DFT results

## GeSiO₄ in P321, no. 150, P321 order with 25% unlike pairs
rigid-ion Morse (force field) results
remark: doubtful
total-energy difference E − E(ordered P63): 12.71 meV atom⁻¹